First-principles data

Formula & System & Theory & net Bader charge on the reacting F atom at the saddle point [e] \\
\hline
Ta(110) at a terrace loading of 0.8 F/nm² & etch step *TaF3 + *F → TaF4(g) (the Ta is an adatom, and takes F from the terrace), 1.23 nm² surface cell & r2SCAN+rVV10 & -0.80 \\